Calculated properties

Calculations on a Zr atom (bonded to 6 O at 2.03 to 2.44 Å; 2.1 Å from the defect's centre; 4.8 Å into the amorphous Hf0.5Zr0.5O2 from the other interface) at an O vacancy (charge 0; 5.6 Å into the amorphous Hf0.5Zr0.5O2 from the interface) in a stack of amorphous SiO₂ with an amorphous Hf₀.₅Zr₀.₅O₂ overlayer with HSE (remark: one small model of the interface; includes a wider rearrangement of the stack) yield an IAO partial charge on Zr in the ground state of 1.29 e.